First-principles data

Calculations on a (100)-oriented surface of Pd-Ni compound Pd2Ni (C2/m, No. 12) (film thickness 9.8 Å) with HSE yield a computed band-gap energy of 0.00 eV.
With LDA, we obtain for a (001)-oriented surface of zinc antimonide (ZnSb2) (P43212, No. 96) (film thickness 10.5 Å) a VBM depth below vacuum of 4.61 eV.